First-principles data

Within r2SCAN, an O atom (bonded to 2 In and 2 Zn; 3.37 Å from the defect) at an O vacancy (charge 0; the missing O was bonded to 1 In and 3 Zn; nearest metals In at 1.7 Å, Zn at 1.7 Å, Zn at 1.7 Å, Zn at 2.6 Å and Zn at 3.3 Å) in amorphous In-Zn-O with In:Zn = 1:1 (remark: not checked against measurements; a learned potential made the glass; with the core hole its sign may differ) is found to have an initial-state O 1s binding-energy shift (relative to its element's mean in the defect-free film) of 0.13 eV and an initial-state O 1s binding-energy shift (relative to the same atom without the defect) of -0.35 eV. Within r2SCAN, an O atom (bonded to 1 In and 2 Zn; 3.94 Å from the defect) at interstitial H (charge -1; as a hydroxyl; nearest metals Zn at 2.3 Å, Zn at 2.3 Å, Zn at 2.5 Å, In at 2.7 Å and In at 3.1 Å) in amorphous 4:2:3 indium-gallium-zinc oxide (remark: not checked against measurements; a learned potential made the glass; it may ionize in a larger cell; metals trap two of the electrons, and in HSE06 such forms are almost never as stable as charge +1; without the cell's charged background, about 0.2 eV higher per unit of positive charge; with the core hole its sign may differ) is found to have an initial-state O 1s binding-energy shift (relative to its element's mean in the defect-free film) of -0.50 eV and an initial-state O 1s binding-energy shift (relative to the same atom without the defect) of 0.09 eV. Within r2SCAN, an O atom (of a hydroxyl; neighbours Ga at 1.96 Å (which has 3 O), Ga at 2.17 Å (5 O), In at 2.22 Å (5 O); H at 1.002 Å; 1.0 Å from the defect) at an O vacancy holding two H (charge +2; as one H on metal and a hydroxyl; the missing O was bonded to 1 Ga and 2 Zn; nearest metals Ga at 1.8 Å, Zn at 2.5 Å, Zn at 2.8 Å, In at 3.1 Å and Ga at 3.7 Å) in reduced-density amorphous InGaZnO₄ (ρ = 4.75 g cm⁻³) (remark: not checked against measurements; a learned potential made the glass; without the cell's charged background, about 0.2 eV higher per unit of positive charge; with the core hole its sign may differ) is found to have an initial-state O 1s binding-energy shift (relative to its element's mean in the defect-free film) of 1.61 eV and an initial-state O 1s binding-energy shift (relative to the same atom without the defect) of 1.47 eV. An O atom (bonded to 1 In and 3 Zn; 3.01 Å from the defect) at an O vacancy holding one H (charge +1; as H on metal; the missing O was bonded to 4 Zn; nearest metals Zn at 1.8 Å, Zn at 1.8 Å, Zn at 2.4 Å, Zn at 2.9 Å and Zn at 3.1 Å) in amorphous In-Zn-O with In:Zn = 1:5 was studied in r2SCAN (remark: not checked against measurements; a learned potential made the glass; without the cell's charged background, about 0.2 eV higher per unit of positive charge; with the core hole its sign may differ), where its initial-state O 1s binding-energy shift (relative to its element's mean in the defect-free film) equals 0.23 eV and its initial-state O 1s binding-energy shift (relative to the same atom without the defect) equals 0.21 eV. An O atom (bonded to 3 Zn; 3.87 Å from the defect) at an O vacancy holding two H (charge 0; as two H on metals; the missing O was bonded to 2 Ga and 1 Zn; nearest metals Ga at 1.8 Å, Zn at 1.9 Å, Ga at 2.2 Å, Zn at 3.2 Å and Ga at 3.2 Å) in amorphous Ga-Zn-O with Ga:Zn = 1:1 was studied in r2SCAN (remark: not checked against measurements; a learned potential made the glass; with the core hole its sign may differ), where its initial-state O 1s binding-energy shift (relative to its element's mean in the defect-free film) equals -0.65 eV and its initial-state O 1s binding-energy shift (relative to the same atom without the defect) equals -0.04 eV. An O atom (bonded to 1 In, 1 Ga and 1 Zn; 2.98 Å from the defect) at an O vacancy holding one H (charge +1; as H on metal; the missing O was bonded to 1 In and 2 Ga; nearest metals Ga at 1.8 Å, In at 2.2 Å, Ga at 2.9 Å, Ga at 3.4 Å and Ga at 3.6 Å) in amorphous 2:3:1 indium-gallium-zinc oxide was studied in r2SCAN (remark: not checked against measurements; a learned potential made the glass; includes a lasting rearrangement of the glass; without the cell's charged background, about 0.2 eV higher per unit of positive charge; with the core hole its sign may differ), where its initial-state O 1s binding-energy shift (relative to its element's mean in the defect-free film) equals -0.32 eV and its initial-state O 1s binding-energy shift (relative to the same atom without the defect) equals -0.08 eV. Within r2SCAN, an O atom (bonded to 2 In and 2 Zn; 3.31 Å from the defect) at an O vacancy holding one H (charge -1; as H on metal; the missing O was bonded to 1 In, 2 Ga and 1 Zn; nearest metals Ga at 1.3 Å, In at 1.7 Å, Zn at 2.7 Å, Ga at 3.1 Å and Zn at 3.3 Å) in amorphous 2:1:3 indium-gallium-zinc oxide (remark: not checked against measurements; a learned potential made the glass; metals trap two of the electrons, and in HSE06 such forms are almost never as stable as charge +1; without the cell's charged background, about 0.2 eV higher per unit of positive charge; with the core hole its sign may differ) is found to have an initial-state O 1s binding-energy shift (relative to its element's mean in the defect-free film) of 0.24 eV and an initial-state O 1s binding-energy shift (relative to the same atom without the defect) of -0.06 eV. An O atom (bonded to 1 In, 2 Ga and 1 Zn; 2.64 Å from the defect) at an O vacancy (charge 0; the missing O was bonded to 3 In and 1 Zn; nearest metals Zn at 1.6 Å, In at 2.0 Å, In at 2.2 Å, In at 2.4 Å and In at 3.6 Å) in amorphous 5:1:3 indium-gallium-zinc oxide was studied in r2SCAN (remark: not checked against measurements; a learned potential made the glass; it may ionize in a larger cell; with the core hole its sign may differ), where its initial-state O 1s binding-energy shift (relative to its element's mean in the defect-free film) equals 1.07 eV and its initial-state O 1s binding-energy shift (relative to the same atom without the defect) equals 0.31 eV. Within r2SCAN, an O atom (bonded to 3 Ga; 2.73 Å from the defect) at an O vacancy holding one H (charge -1; as H on metal; the missing O was bonded to 4 Ga; nearest metals Ga at 1.2 Å, Ga at 1.5 Å, Ga at 3.2 Å, Ga at 3.4 Å and Ga at 3.4 Å) in Ga₂O₃ (amorphous) (remark: not checked against measurements; a learned potential made the glass; metals trap two of the electrons, and in HSE06 such forms are almost never as stable as charge +1; without the cell's charged background, about 0.2 eV higher per unit of positive charge; with the core hole its sign may differ) is found to have an initial-state O 1s binding-energy shift (relative to its element's mean in the defect-free film) of -0.44 eV and an initial-state O 1s binding-energy shift (relative to the same atom without the defect) of 0.02 eV. An O atom (bonded to 2 In and 1 Ga; 3.97 Å from the defect) at interstitial H (charge -1; as a hydroxyl; nearest metals In at 2.7 Å, In at 2.7 Å, In at 2.7 Å, In at 2.8 Å and In at 2.9 Å) in amorphous In-Ga oxide (In:Ga = 3:1) was studied in r2SCAN (remark: not checked against measurements; a learned potential made the glass; it may ionize in a larger cell; metals trap two of the electrons, and in HSE06 such forms are almost never as stable as charge +1; without the cell's charged background, about 0.2 eV higher per unit of positive charge; with the core hole its sign may differ), where its initial-state O 1s binding-energy shift (relative to its element's mean in the defect-free film) equals 0.02 eV and its initial-state O 1s binding-energy shift (relative to the same atom without the defect) equals 0.19 eV. Within r2SCAN, an O atom (bonded to 1 Ga and 3 Zn; 3.49 Å from the defect) at interstitial H (charge -1; as a hydroxyl; nearest metals Ga at 2.5 Å, Ga at 2.6 Å, Ga at 2.6 Å, Ga at 2.6 Å and In at 2.6 Å) in amorphous 1:2:1 indium-gallium-zinc oxide (remark: not checked against measurements; a learned potential made the glass; metals trap two of the electrons, and in HSE06 such forms are almost never as stable as charge +1; without the cell's charged background, about 0.2 eV higher per unit of positive charge; with the core hole its sign may differ) is found to have an initial-state O 1s binding-energy shift (relative to its element's mean in the defect-free film) of -0.44 eV and an initial-state O 1s binding-energy shift (relative to the same atom without the defect) of -0.07 eV. Within r2SCAN, an O atom (bonded to 1 In, 2 Ga and 1 Zn; to 2 Ga and 1 Zn without the defect; 3.25 Å from the defect) at an O vacancy holding two H (charge 0; as two H on metals; the missing O was bonded to 2 In, 1 Ga and 1 Zn; nearest metals In at 1.6 Å, Ga at 1.8 Å, Zn at 2.7 Å, In at 3.3 Å and Ga at 3.8 Å) in amorphous 1:3:2 indium-gallium-zinc oxide (remark: not checked against measurements; a learned potential made the glass; the structure isn't a minimum in HSE06; includes a lasting rearrangement of the glass; with the core hole its sign may differ) is found to have an initial-state O 1s binding-energy shift (relative to its element's mean in the defect-free film) of 0.95 eV and an initial-state O 1s binding-energy shift (relative to the same atom without the defect) of 0.66 eV. Within r2SCAN, an O atom (bonded to 3 In and 1 Ga; 3.80 Å from the defect) at an O vacancy holding one H (charge +1; as H on metal; the missing O was bonded to 3 In and 1 Zn; nearest metals In at 1.9 Å, In at 2.2 Å, In at 2.3 Å, Ga at 3.5 Å and Zn at 3.5 Å) in amorphous In-Ga-Zn oxide (In:Ga:Zn = 2:1:1) (remark: not checked against measurements; a learned potential made the glass; includes a lasting rearrangement of the glass; without the cell's charged background, about 0.2 eV higher per unit of positive charge; with the core hole its sign may differ) is found to have an initial-state O 1s binding-energy shift (relative to its element's mean in the defect-free film) of -0.21 eV and an initial-state O 1s binding-energy shift (relative to the same atom without the defect) of 0.00 eV. An O atom (bonded to 3 In and 1 Zn; 2.88 Å from the defect) at an O vacancy (charge 0; the missing O was bonded to 2 In and 1 Ga; nearest metals In at 1.6 Å, In at 1.8 Å, Ga at 2.8 Å, In at 3.2 Å and In at 3.9 Å) in amorphous 4:1:1 indium-gallium-zinc oxide was studied in r2SCAN (remark: not checked against measurements; a learned potential made the glass; includes a lasting rearrangement of the glass; with the core hole its sign may differ), where its initial-state O 1s binding-energy shift (relative to its element's mean in the defect-free film) equals -0.11 eV and its initial-state O 1s binding-energy shift (relative to the same atom without the defect) equals -0.23 eV. An O vacancy holding one H (charge +1) in amorphous 1:1:2 indium-gallium-zinc oxide was studied in r2SCAN (remark: not checked against measurements; a learned potential made the glass; without the cell's charged background, about 0.2 eV higher per unit of positive charge; with the core hole its sign may differ; some sites include a lasting rearrangement of the glass), where its initial-state O 1s binding-energy shift (averaged over the O within 4 Å of the defect, relative to the same atoms without it, mean over 17 sites) equals 0.13 eV, its initial-state O 1s binding-energy shift (averaged over the O within 4 Å of the defect, relative to the same atoms without it, lowest of 17 sites) equals -0.03 eV and its initial-state O 1s binding-energy shift (averaged over the O within 4 Å of the defect, relative to the same atoms without it, highest of 17 sites) equals 0.29 eV. An O atom (bonded to 2 In and 1 Zn; 3.80 Å from the defect) at an O vacancy (charge +2; the missing O was bonded to 2 In and 2 Zn; nearest metals Zn at 2.3 Å, In at 2.4 Å, Zn at 2.5 Å, In at 2.6 Å and Zn at 3.0 Å) in amorphous 5:1:6 indium-gallium-zinc oxide was studied in r2SCAN (remark: not checked against measurements; a learned potential made the glass; without the cell's charged background, about 0.2 eV higher per unit of positive charge; with the core hole its sign may differ), where its initial-state O 1s binding-energy shift (relative to its element's mean in the defect-free film) equals -0.50 eV and its initial-state O 1s binding-energy shift (relative to the same atom without the defect) equals -0.04 eV. An O atom (bonded to 2 In and 1 Ga; 3.00 Å from the defect) at interstitial H (charge -1; as a hydroxyl; nearest metals Ga at 2.4 Å, In at 2.8 Å, In at 3.0 Å, In at 3.1 Å and In at 3.1 Å) in amorphous 10:1:1 indium-gallium-zinc oxide was studied in r2SCAN (remark: not checked against measurements; a learned potential made the glass; metals trap two of the electrons, and in HSE06 such forms are almost never as stable as charge +1; includes a lasting rearrangement of the glass; without the cell's charged background, about 0.2 eV higher per unit of positive charge; with the core hole its sign may differ), where its initial-state O 1s binding-energy shift (relative to its element's mean in the defect-free film) equals -0.19 eV and its initial-state O 1s binding-energy shift (relative to the same atom without the defect) equals -0.36 eV. Within r2SCAN, an O atom (bonded to 1 In, 1 Ga and 2 Zn; 3.42 Å from the defect) at interstitial H (charge -1; as a hydroxyl; nearest metals Zn at 2.5 Å, In at 2.6 Å, In at 2.6 Å, Zn at 2.9 Å and Ga at 3.0 Å) in amorphous 2:2:1 indium-gallium-zinc oxide (remark: not checked against measurements; a learned potential made the glass; metals trap two of the electrons, and in HSE06 such forms are almost never as stable as charge +1; includes a lasting rearrangement of the glass; without the cell's charged background, about 0.2 eV higher per unit of positive charge; with the core hole its sign may differ) is found to have an initial-state O 1s binding-energy shift (relative to its element's mean in the defect-free film) of -0.05 eV and an initial-state O 1s binding-energy shift (relative to the same atom without the defect) of 0.20 eV. An O atom (bonded to 2 In and 1 Ga; 3.50 Å from the defect) at interstitial H (charge +1; as a hydroxyl; nearest metals Ga at 2.5 Å, In at 2.6 Å, In at 2.6 Å, In at 2.9 Å and In at 2.9 Å) in amorphous In-Ga oxide (In:Ga = 1:2) was studied in r2SCAN (remark: not checked against measurements; a learned potential made the glass; includes a lasting rearrangement of the glass; without the cell's charged background, about 0.2 eV higher per unit of positive charge; with the core hole its sign may differ), where its initial-state O 1s binding-energy shift (relative to its element's mean in the defect-free film) equals -0.50 eV and its initial-state O 1s binding-energy shift (relative to the same atom without the defect) equals 0.03 eV. An O atom (bonded to 1 Ga and 3 Zn; 2.94 Å from the defect) at an O vacancy holding two H (charge +2; as one H on metal and a hydroxyl; the missing O was bonded to 2 Ga and 1 Zn; nearest metals Ga at 1.8 Å, Zn at 1.9 Å, Ga at 2.0 Å, Ga at 3.2 Å and Ga at 3.4 Å) in amorphous 1:1:4 indium-gallium-zinc oxide was studied in r2SCAN (remark: not checked against measurements; a learned potential made the glass; without the cell's charged background, about 0.2 eV higher per unit of positive charge; with the core hole its sign may differ), where its initial-state O 1s binding-energy shift (relative to its element's mean in the defect-free film) equals 0.62 eV and its initial-state O 1s binding-energy shift (relative to the same atom without the defect) equals 0.33 eV. An O atom (bonded to 1 In, 1 Ga and 1 Zn; 3.90 Å from the defect) at interstitial H (charge -1; as H on metal; nearest metals In at 1.9 Å, In at 1.9 Å, Zn at 2.7 Å, In at 3.2 Å and In at 3.3 Å) in amorphous In-Ga-Zn oxide (In:Ga:Zn = 3:2:1) was studied in r2SCAN (remark: not checked against measurements; a learned potential made the glass; usually not the lowest form at this charge; without the cell's charged background, about 0.2 eV higher per unit of positive charge; with the core hole its sign may differ), where its initial-state O 1s binding-energy shift (relative to its element's mean in the defect-free film) equals 0.12 eV and its initial-state O 1s binding-energy shift (relative to the same atom without the defect) equals -0.11 eV. An O atom (neighbours In at 2.08 Å (which has 5 O), In at 2.21 Å (6 O), In at 2.28 Å (6 O), In at 2.61 Å (5 O); 3.07 Å from the defect) at an O vacancy holding one H (charge +1; as H on metal; the missing O was bonded to 3 In; nearest metals In at 2.1 Å, In at 2.3 Å, In at 2.5 Å, In at 3.1 Å and In at 3.2 Å) in amorphous In-Zn-O with In:Zn = 5:1 was studied in r2SCAN (remark: not checked against measurements; a learned potential made the glass; without the cell's charged background, about 0.2 eV higher per unit of positive charge; with the core hole its sign may differ), where its initial-state O 1s binding-energy shift (relative to its element's mean in the defect-free film) equals 0.01 eV and its initial-state O 1s binding-energy shift (relative to the same atom without the defect) equals 0.33 eV. An O atom (bonded to 3 Ga; 3.43 Å from the defect) at interstitial H (charge -1; as H on metal; nearest metals Zn at 1.6 Å, Ga at 1.8 Å, Ga at 2.7 Å, Ga at 3.4 Å and Ga at 3.4 Å) in amorphous 1:4:1 indium-gallium-zinc oxide was studied in r2SCAN (remark: not checked against measurements; a learned potential made the glass; usually not the lowest form at this charge; without the cell's charged background, about 0.2 eV higher per unit of positive charge; with the core hole its sign may differ), where its initial-state O 1s binding-energy shift (relative to its element's mean in the defect-free film) equals 0.78 eV and its initial-state O 1s binding-energy shift (relative to the same atom without the defect) equals -0.16 eV. Within r2SCAN, an O atom (bonded to 2 In and 1 Zn; to 2 In and 2 Zn without the defect; 2.85 Å from the defect) at an O vacancy (charge +2; the missing O was bonded to 4 In; nearest metals In at 2.4 Å, In at 2.4 Å, In at 2.5 Å, In at 2.7 Å and Zn at 3.0 Å) in amorphous In-Zn-O with In:Zn = 1:2 (remark: not checked against measurements; a learned potential made the glass; the structure isn't a minimum in HSE06; without the cell's charged background, about 0.2 eV higher per unit of positive charge; with the core hole its sign may differ) is found to have an initial-state O 1s binding-energy shift (relative to its element's mean in the defect-free film) of 0.01 eV and an initial-state O 1s binding-energy shift (relative to the same atom without the defect) of 0.16 eV.